Computed values

Ti₂MoRh₉ (P4/mmm); r2SCAN; width of the hyperbolic frequency range: 0.00 eV; mean interband ε″ (800–2500 nm): 51
KYbSe2 (R-3m); r2SCAN+rVV10; logarithmic volume derivative of the magnetic moment: -0.11; bulk modulus B: 39.5 GPa